formula	space group	system	functional	remark	result
coherently strained Ir on Au(110)	-	-	r²SCAN+rVV10	this method missed its lab check on wetting; two layers have merged into one denser, buckled layer; includes a change of the substrate itself; a form with a torn or sheared substrate is lower	layer-resolved formation energy per atom, ML 2, relative to unstrained bulk metal -0.03 eV
gas-phase dissociative ionization e⁻ + SnCl3(acac) → SnCl3⁺ + acac + 2 e⁻	-	acac: acetylacetonato	ωB97M-V//ωB97X-D3(BJ)	not checked against measurements	thermodynamic threshold energy at 0 K 11.76 eV
YAu2Si2	I4/mmm	r2SCAN structure	HSE06 hybrid DFT	-	ρλ along the a axis at constant λ 18.8 ×10⁻¹⁶ Ω m²; ρ₀λ product along c (constant mean free path approximation) 16.7 ×10⁻¹⁶ Ω m²; resistivity times electron mean free path (same λ for all states, from the directional mean of the conductivity) 18.0 ×10⁻¹⁶ Ω m²
zircon (ZrSiO4)	-	Y at the Zr position, most favourable atomic arrangement for each defect charge	HSEsol	the supercell may bias an open shell's anisotropy; not checked against measurements	rate of change of the formation energy with equibiaxial tensile strain in (001), charge +1, Fermi level at the top of the valence band -148 meV/%; minimum ∂E_form/∂ε over orientations, uniaxial tension along [100] with lateral relaxation, charge state +1, Fermi level at Ev -72 meV/%; formation energy change per unit tensile strain under [100] uniaxial stress, highest value over orientations, q = +1, EF at the valence band maximum -68 meV/%
second transition state in the aqueous oxidation of the Si-Ge bond of SiH-Ge at a corner of a ten-atom cage cut from silicon and capped with H, as on a (111) face, with Si elsewhere (a cluster model of SiGe) by H2O2	-	3 further explicit waters, etchant at 1 mol/L, multistep oxidation; at this point: Ge-O forms, Si-Ge breaks, O-O breaks and H transfer	ωB97M-V/SMD//B3LYP-D4	-	WBI of the Si–Ge bond to the leaving group 0.70; IAO charge on the central Si atom 0.48 e; IAO charge on the leaving Ge 0.04 e
gaseous Sn(SH)	-	name: (sulfanyl)tin	binary-encounter-Bethe (BEB) theory on Hartree-Fock orbitals with an ωB97M-V threshold	not checked against measurements	total ionisation cross section σ_ion for 8 eV electrons 0.284 Å²; total ionisation cross section σ_ion for 10 eV electrons 0.889 Å²; total ionisation cross section σ_ion for 12 eV electrons 2.05 Å²; total ionisation cross section σ_ion for 15 eV electrons 3.66 Å²; total ionisation cross section σ_ion for 20 eV electrons 5.91 Å²; total ionisation cross section σ_ion for 30 eV electrons 8.20 Å²
beta-Si3N4	#176	Au at the Si position, N↑ − N↓ equivalent to 1 μB at q = 0 and 0 μB at q = -1	HSE06 hybrid DFT	the spin is unsure; such energies were too low in their lab check	vertical emission energy for radiative electron capture at charge state 0 3.88 eV; vertical photoionisation energy for electron release from charge state -1 5.10 eV; vertical PL energy, valence band hole captured by the defect at q = -1 0.67 eV; E_abs for hole photoemission to the valence band from q = 0 (vertical) 1.89 eV
GaAs	F-43m	Tl on Ga's site at the extrinsic stacking fault on (111), charge 0	r²SCAN (VASP)	not checked against measurements; no larger than its uncertainty	change in the fault energy per 1% of sites (of the Ga sites, estimated for a dilute random solution) -0.2 mJ/m²
wurtzite GaN	-	N self-interstitial, N↑ − N↓ equivalent to 1 μB at q = 0 and 0 μB at q = -1	r2SCAN meta-GGA	such values missed their lab check	lattice relaxation energy in charge state 0, starting from the relaxed structure of charge state -1 0.67 eV; Huang–Rhys factor in charge state 0, starting from the geometry of charge state -1 12; ħΩ (charge 0, 0/-1 configuration coordinate) 49 meV; lattice relaxation energy in charge state -1, starting from the relaxed structure of charge state 0 0.67 eV; Huang–Rhys factor in charge state -1, starting from the geometry of charge state 0 12; ħΩ (charge -1, 0/-1 configuration coordinate) 48 meV
reaction Mo((CH3)3CN)2(N(CH3)2)2* → Mo((CH3)3CN)2(CH3NCH2)(N(CH3)2)* + H* on Mo(321)	-	-	r²SCAN+rVV10//rev-vdW-DF2	the same calculation in rev-vdW-DF2 missed its lab check; only an estimate, as no saddle converged; further bonds break past the saddle	forward activation barrier from the adsorbed reactant 0.43 eV; apparent activation energy relative to the gas-phase reactant -4.88 eV
bare tungsten(110)	-	reaction [C2H3O2]* + Hf(OiPr)4 → OiPr* + [C2H3O2]Hf(OiPr)3* (Hf(OiPr)4 = tetraisopropoxohafnium) at a full inhibitor layer of acetic acid (bound by AcOH → C2H3O2* + ½ H2; 7.4 per nm²), slab cell with a surface area of 1.48 nm²	r²SCAN+rVV10	not checked against measurements; from a constrained structure, not a true saddle	energy of the transition state with respect to the separated reactants 6.32 eV; reaction barrier from the adsorbed state 7.22 eV
gaseous SiF4	-	name: silicon tetrafluoride	r²SCAN-D4//ωB97X-D3(BJ)	this method's mean absolute error is over its lab check's limit; the ion is at best metastable	adiabatic EA -0.21 eV
the reaction SiClI3* → SiI3* + Cl* on Si-terminated PtSi(011) (axes b < a < c)	-	-	harmonic transition-state theory on RPBE//rev-vdW-DF2	a pose with a barely broken bond is lower; the path may rise further; it probably has a faster way to split; only an estimate, as no saddle converged	log10 of the reverse rate coefficient in s⁻¹ per surface site at 300 °C, for unit coverages of the reacting species -1.7
Te-doped Ge (Fd-3m, 6.8×10²⁰ cm⁻³, 1.56 at.% substitutional Te)	-	neutral dopants on a regular lattice, r2SCAN cell of the dopant-free crystal, SOC off, L valley used for the CBM	TASK on r²SCAN geometries	not checked against measurements	impurity scattering potential for electrons (rms matrix element times cell volume) at q = 0.96 Å⁻¹ and 0.02 eV from the conduction band edge 55 eV Å³
monoclinic HfO2	P21/c	N on O's site next to interstitial H, on the O site with 3 Hf neighbours at a mean 2.08 Å, net spin 1 μB at charge +3 and 0 μB at charge +2, in a metastable form at charge +2	r2SCAN meta-GGA	one charge is never the lowest (negative U); it has rearranged away from the named sites; the pair isn't bound at some charges; such barriers missed their lab check, and real ones can be far lower	classical barrier for electron capture at charge state +3 (configuration-coordinate diagram) 2.22 eV
beta-Ga2O3	-	V_{Ga}-mediated Mg_{Ga} diffusion, path: the lowest for long-range travel along one line, charge -4	DFT (PBEsol)	the pair may not be bound; a rival form or path lies close; not checked against measurements	lowest principal component of the activation elastic dipole tensor, transition state minus the orientation average of the ground state (positive if the crystal expands) -10.4 eV; middle principal value of the elastic dipole difference between the transition state and the orientational average of the ground state, positive for expansion -0.4 eV; max. principal value of the migration dipole tensor, transition state minus orientational average of the ground state (> 0 for expansion) 2.0 eV